We ran OFR2 on GaTi₃N₂ [P6₃/mmc, no. 194] and found that its total magnetic moment per atom is 0.00 μ_B/atom. We ran r2SCAN on La2Pd6B [R-3m] and found that its volume per atom is 17.5 Å³/atom. We ran r2SCAN+rVV10 on the Ti₂SnO₆(10-11) surface [P-31m, no. 162] and found that its IP is 7.67 eV. When the (101) surface of Sb2TeS5 [Pmmn] is calculated with r2SCAN+rVV10, the IP is 6.04 eV. When La₃BiO₆ [R-3, no. 148] (start: r²SCAN) is calculated with GW (G0W0@r2SCAN), the theoretical band gap is 4.45 eV. When the Y₄Ge₃(411) surface [I-43d, no. 220] is calculated with r2SCAN, the γ_surf is 1.40 J/m2. We ran r2SCAN on ordered Cd₀.₂₅Zn₀.₇₅O [Pmn2₁, no. 31] and found that its bulk modulus B is 138 GPa. When Gd₃YO₆ [R-3, no. 148] is calculated with r2SCAN, with HSE06's ε∞, the static dielectric constant is 13.2.